{"compound": "AgCoF4", "space_group": "P2/m", "system": "Zn substituting for Co, 1 in 4", "method": "hybrid DFT (HSE06)", "remark": "doubtful: the run may have ended in a false, metastable or unconverged electronic or spin state", "calculated max. energy gap near EF [eV]": 0.956, "calculated HOMO-LUMO gap [eV]": 0.000}
{"compound": "TaLaBa2O6", "space_group": "C2/m, no. 12", "system": "Sr atom occupying a La lattice site (Sr_La), 1 out of 4", "method": "DFT (PBEsol)", "calculated max. energy gap near EF [eV]": 3.590, "calculated HOMO-LUMO gap [eV]": 0.000}
{"compound": "silver(I) phosphate (Ag3PO4)", "space_group": "P-1, no. 2", "system": "Pb atom occupying an Ag lattice site (Pb_Ag) (4-fold site), 1 out of 12", "method": "hybrid DFT (HSE06)", "calculated max. energy gap near EF [eV]": 0.982, "calculated HOMO-LUMO gap [eV]": 0.000}
{"compound": "GaRbPH", "space_group": "P3m1, no. 156", "method": "DD-RSH-CAM", "calculated max. energy gap near EF [eV]": 2.939, "calculated HOMO-LUMO gap [eV]": 2.939}